First-principles data

A freestanding sheet of Nb2S3Se (under an in-plane biaxial strain of +1.2%) was studied in GFN1-xTB (tight binding), where its density of states within about 0.2 eV of the Fermi level equals 1.372 states/eV per atom, its energy relative to the unstrained cell equals 2.418 meV/atom and its mean in-plane stress, positive in tension equals 0.920 N/m.

Within PBEsol, CoCu2Sn in P4/mmm is found to have a density of states within about 0.2 eV of the Fermi level of 0.709 states/eV per atom, a mean Fermi velocity of 3.502 10⁵ m/s, a spin polarisation near the Fermi level of 5.22 % and a largest spin moment on one atom of 0.150 μB.

Within PW91, WC-type MoN in P-6m2 is found to have a density of states within about 0.2 eV of the Fermi level of 0.557 states/eV per atom and a mean Fermi velocity of 6.163 10⁵ m/s.

Within LDA, Ta2WS6 in Cm (+1% biaxial strain in the (001) plane) is found to have a density of states within about 0.2 eV of the Fermi level of 0.543 states/eV per atom.